Simulation summary

Task: estimate the rev-vdW-DF2 result for the reaction Ru(C2H5)Cp(CO)2* → RuCp(CO)2* + C2H5* on Ru(10-15) precovered with 1.8 (Cp) per nm² (in-plane cell area 1.69 nm²) (remark: the barrier may be far too high, as the path may not begin at the reactant's lowest pose).
Answer: Ru–C distance in the transition state, breaking bond 2.85 Å, magnitude of the imaginary frequency at the transition state in the rigid-slab approximation 163 cm-1, net QTAIM charge on the adsorbate in the transition state -0.85 e and ZPE difference between transition state and initial state -0.11 eV

Q: What does rev-vdW-DF2 give for the reaction Ru(acac)2(CO)2* → Ru(acac)2(CO)* + CO* on Al-terminated RuAl(100) precovered with 11.2 H per nm² (1.61 nm² cell, acac: acetylacetonate)?
A: The Ru–C distance in the transition state, breaking bond is 2.66 Å, the magnitude of the imaginary frequency at the transition state in the rigid-slab approximation is 129 cm-1, the net QTAIM charge on the adsorbate in the transition state is -3.31 e and the ZPE difference between transition state and initial state is -0.05 eV.